Calculated properties

formula  system  theory  remark  E<sub>b</sub> (>0 bound, free-atom H and Cl reference), q = 0 conserved [eV]  binding energy (positive if bound) relative to a free H atom and a free Cl atom (Fermi level at the VBM of 4H-SiC) [eV]  binding energy (positive if bound) relative to a free H atom and a free Cl atom (Fermi level at mid-gap of 4H-SiC) [eV]  binding energy (positive if bound) relative to a free H atom and a free Cl atom (Fermi level at the CBM of 4H-SiC) [eV]
O vacancy with added H and Cl near the interface of nitrided SiO2 on the polar faces of 4H-SiC  nitrided SiO<sub>2</sub>/4H-SiC(0001) Si-face interface 1, 0.9 Å into the amorphous SiO<sub>2</sub>  HISS  one site in one model; not checked against measurements  6.15  5.00  6.15  6.15